Calculations on ThTeO4 (Pca21) with r2SCAN+D4 yield a volume of 15 Å³/atom.